DFT results

Compound & Symmetry & System & Functional & Remark & Result \\
\hline
LaPo & Fm3̄m, #225 & - & r2SCAN & - & density of states within about 0.4 eV of the Fermi level 0.761 states/eV per atom \\
Ru2PtAg & Cm & - & PBEsol & - & density of states within about 0.4 eV of the Fermi level 0.868 states/eV per atom \\
ordered SrMg₂Sn₀.₅Ge₁.₅ & P4̄m2, #115 & neutral V_Ge center (5-fold site), 30 atoms per supercell & rev-vdW-DF2 & - & density of states within about 0.4 eV of the Fermi level 0.245 states/eV per atom \\
Co₄Pd₃Ni₃ & P3m1, #156 & Zn_Pd center (site 3 of 3), 11.1% Zn doping & PBEsol & - & density of states within about 0.4 eV of the Fermi level 1.124 states/eV per atom; spin polarisation near the Fermi level -64.18 %; largest spin moment on one atom 1.872 μB \\
Hf₂CuAs₄ & P4̄m2, #115 & - & HSE06 & - & density of states within about 0.4 eV of the Fermi level 0.168 states/eV per atom \\
CoIn₃ & P4₂/mnm, #136 & - & LDA & doubtful: the average over energy may be far from the value at the Fermi level itself, and can even change the other way & density of states within about 0.4 eV of the Fermi level 0.479 states/eV per atom \\
Mo2CrIr5 & Amm2 & neutral Cr-on-Mo antisite (next to 2 Cr, 8 Ir and 2 Mo), 32-atom cell & MS0 & - & density of states within about 0.4 eV of the Fermi level 0.651 states/eV per atom \\
CaLa₃Fe₄O₁₂ & Pm, #6 & neutral La_Fe center (site 2 of 2), 40 atoms per supercell & HSE06 & - & density of states within about 0.4 eV of the Fermi level 0.062 states/eV per atom; spin polarisation near the Fermi level 100 %; net spin moment of the cell 31 μB; largest spin moment on one atom 4.087 μB \\